Computed values

tin cadmium selenide (SnCd₃Se₄) (space group Pmmm) was studied in r²SCAN, where its volumetric mass density equals 6.680 g/cm³ and its ⟨d_NN⟩ equals 2.852 Å. Within WC, mercury telluride (HgTe) (space group P6₄22) is found to have a density of states N(E) averaged over approximately E_F ± 0.2 eV of 0.047 states/eV per atom. calcium zinc aluminum silicide (Ca₂Zn₄AlSi₃) (space group C222) was studied in r²SCAN, where its formation energy equals -0.25 eV atom⁻¹. Within PBEsol, chromium tantalum carbide (Cr₂Ta₂C₃) (space group C2/m) is found to have an average volume per atom of 10.7 Å³ per atom.